RuCoNiCu2Al5 in Amm2, -3.6% uniaxial strain along [001], other dimensions held by r2SCAN -> mean density of states in a window of roughly ±0.2 eV centred on EF 0.237 states/eV per atom, spin polarization near the Fermi level 9.06 %, maximum site-projected spin moment 0.632 μB
Fe3PtPdNi7 in Pmmm, +5.4% shear strain between [010] and [001] by LDA -> mean density of states in a window of roughly ±0.4 eV centred on EF 0.978 states/eV per atom, spin polarization near the Fermi level -59.57 %, maximum site-projected spin moment 2.974 μB
Ta3WB3 in R3m by r2SCAN+rVV10 -> calculated electronic band gap 0.0 eV
cubic sodium selenoantimonate, at 1.5 GPa by TASK -> calculated min. direct gap 1.583 eV
TaNbMo2 in Pmmm, -1% biaxial strain in the (010) plane by SOGGA -> volume per atom 16 Å3/atom
Ta2Mn3Al in Cmmm by r2SCAN -> mean density of states in a window of roughly ±0.2 eV centred on EF 0.462 states/eV per atom, spin polarization near the Fermi level -83.45 %, maximum site-projected spin moment 1.074 μB
ordered Ta0.4Nb0.6 in I4/mmm, on the lattice of Ta2Mo3 by PET-OMat-S (machine-learned potential) -> bulk modulus 258 GPa
BiSbO2Se in Cmmm by GW (G0W0@HSE06) -> calculated min. direct gap 1.675 eV
ordered In0.5Al0.5P in P-4m2, at 2 GPa by GFN1-xTB (tight binding) -> volume per atom 23 Å3/atom
β-BaCu2S2, +1.5% uniaxial strain along [110], other dimensions held by PBEsol -> lowest optical phonon frequency at Γ (imaginary shown as negative) 68.41 cm-1
SnTe2 (tin ditelluride) in P-3m1 by PBEsol -> length of lattice vector a 4.279 angstrom, cell parameter along the c axis 5.704 angstrom, density ρ 6.865 g/cc, nearest-neighbor distance averaged over all atoms 3.030 angstrom
Hf2Co6C in Fm-3m, spins ferromagnetic by r2SCAN (remark: doubtful: it includes the strain energy of another functional's geometry) -> formation energy -0.2 eV atom⁻¹